{"compound": "Rb2N2O3Se2S", "space_group": "Pm", "method": "DFT-PBEsol", "remark": "doubtful: the cell and its end members may not have kept one structure", "energy of mixing from Rb2N2O3S3 and Rb2N2O3Se3 in the Pm structure [meV/atom]": 37.49}